First-principles data

1. Cu3Ni in Pm-3m: PW91 (remark: doubtful: it includes the strain energy of another functional's geometry) mixing energy relative to Cu and Ni in the Fm-3m structure 14.97 meV atom⁻¹